First-principles data

Within HSE06+D3, trigonal Sr₂CdI₆ in P-31m, no. 162 (at 1.5 GPa) is found to have a theoretical minimum vertical band gap of 3.225 eV.

Within SOGGA, tetragonal Rb₂CdF₂I₂ in I4/mmm, no. 139 (-1.5% biaxial strain in the (001) plane) (remark: without LO-TO splitting) is found to have a highest phonon wavenumber at q = 0 (without LO–TO splitting) of 250 cm^-1.

trigonal AlB₂N₃ in P3m1, no. 156 (+1% uniaxial strain along [11-20], other dimensions held) was studied in AM05, where its theoretical minimum vertical band gap equals 4.161 eV.

CsLiZnO2 in I-4m2 was studied in HLE16 (remark: doubtful), where its hole conductivity effective mass (directional harmonic mean) equals 3.635 m₀.

Within PBEsol, MgYPdAg in F-43m is found to have a bulk modulus B_0 of 86 GPa.

Within B1WC, tetragonal Ag₂CdZrS₄ in I-42m, no. 121 is found to have a theoretical minimum vertical band gap of 2.521 eV.

Within r2SCAN, hexagonal Nb₄GePN₂ in P-6m2, no. 187 is found to have an average volume per atom of 13.8 Å^3/atom.

Within r2SCAN, rhombohedral BaCu₃ in R-3m, no. 166 (remark: doubtful) is found to have a Fermi velocity averaged over the Fermi surface of 4.742 10⁵ m/s.

Within PBEsol, orthorhombic Ga₃NP₂ in C222, no. 21 (remark: doubtful: the gap is so narrow that the bands may be crossed or inverted) is found to have a theoretical minimum vertical band gap of 0.113 eV.

orthorhombic LaYAuGe in Amm2, no. 38 was studied in HSE06 (remark: without LO-TO splitting), where its highest phonon wavenumber at q = 0 (without LO–TO splitting) equals 166 cm^-1.

hexagonal Pd₅In in P-62m, no. 189 was studied in r2SCAN, where its D_calc equals 11.46 g/cm³, its mean NN distance equals 2.786 Å, its lattice parameter a equals 4.842 Å, its c equals 4.616 Å and its average Pd-site bond length (12 nearest neighbors) equals 2.805 Å.

Sr2GeO4 in Ama2 (-1% biaxial strain in the (010) plane) was studied in r2SCAN0, where its theoretical band gap equals 6.02 eV.

Within r2SCAN+D3(BJ), monoclinic BSCl in P2₁/m, no. 11 is found to have an E_f of -0.77 eV atom⁻¹.

Within HSE06, tetragonal ScLa₂Y in I-4m2, no. 119 is found to have a Fermi velocity averaged over the Fermi surface of 2.791 10⁵ m/s.

Within MACE-MPA-0 (machine-learned potential), orthorhombic Ba₅OSe₄ in Immm, no. 71 (remark: without LO-TO splitting) is found to have a highest phonon wavenumber at q = 0 (without LO–TO splitting) of 236 cm^-1.

Sb2S2Se in R3m was studied in rev-vdW-DF2 (remark: doubtful: two programs disagree under rev-vdW-DF2), where its effective mass of electrons equals 0.47 m₀.

Within CHGNet 0.3.0+D3(BJ) (machine-learned potential), trigonal In₆As₅N in P31m, no. 157 (remark: without LO-TO splitting) is found to have a highest phonon wavenumber at q = 0 (without LO–TO splitting) of 345 cm^-1.

cubic aluminum orthovanadate (AlVO₄) in F-43m, no. 216 (-2% biaxial strain in the (001) plane) was studied in HSE06, where its lowest Γ-point phonon frequency excluding acoustic modes (imaginary reported as negative) equals -64.87 cm^-1.

Zr2SnS5Te in P1 was studied in rVV10, where its average volume per atom equals 25.6 Å^3/atom.

Within MEAM (force field), VPt in P4/mmm (-1% biaxial strain in the (001) plane) (remark: without LO-TO splitting) is found to have a highest phonon wavenumber at q = 0 (without LO–TO splitting) of 304 cm^-1.

Cs2HgGeSe4 in I-4 was studied in r2SCAN, where its D_calc equals 5.099 g/cm³, its mean NN distance equals 2.739 Å, its lattice parameter a equals 7.954 Å, its c equals 8.801 Å and its mean nearest-neighbour (NN) distance of cesium for a coordination number of 4 equals 3.668 Å.

monoclinic Li₂AcAlSe₃S in Cm, no. 8 was studied in PBEsol, where its ε(0) equals 13.4.

tetragonal CuIn₃P₂S₂ in P-4m2, no. 115 was studied in PBEsol, where its average volume per atom equals 23.0 Å^3/atom.

Within PBEsol, orthorhombic TaNbNi in Ima2, no. 46 is found to have an E_f of -0.22 eV atom⁻¹.